Simulation summary

Calculations on a nanosheet of tungsten(IV) sulfide (in-plane ε$_{xx}$ = ε$_{yy}$ = +0.75%) with r2SCAN meta-GGA yield an ionization potential (IP) of 5.9 eV.
Calculations on a nanosheet of plumbous oxide with WC yield an ionization potential (IP) of 4.7 eV.